compound  space group  case  functional  remark  E_surf [J m⁻²]
Cs2ZnSnS4 (011) surface  Fddd  -  r2SCAN+rVV10  -  0.20
Ti2BeAl  P4/mmm  (101) surface  r2SCAN meta-GGA  -  2.09
YInTe2  P63/mmc  (0001) surface  r2SCAN+rVV10  may be polar  0.60
RbLa2Te3 (10-10) surface  P63/mmc  -  r2SCAN+rVV10  -  0.58
Mg4As2O (101) surface  Pnma  -  r2SCAN+rVV10  -  0.97
CdSiP2 (120) surface  Pna21  -  r2SCAN+rVV10  -  0.86
Zr4Mn3Fe3Si2 (21-30) surface  P-6m2  -  r2SCAN meta-GGA  -  2.13
KC2PO4N4H6 (110) surface  Fdd2  -  r2SCAN meta-GGA  -  0.24
Mg15Hf16GeN32 (100) surface  P-4m2  -  r2SCAN meta-GGA  -  1.24
Ba2CaB2N4 (01-11) surface  R-3m  -  r2SCAN+rVV10  -  1.08
ThRu2P2  P3221  (10-12) surface  r2SCAN meta-GGA  -  1.74
RhPd4Ga2Ge (201) surface  Pbam  -  r2SCAN+rVV10  -  1.52